{"compound": "Hg4Zr11N10 (mercury zirconium nitride)", "space_group": "C2/m", "method": "DFT-r2SCAN", "formation energy [eV/atom]": -1.6}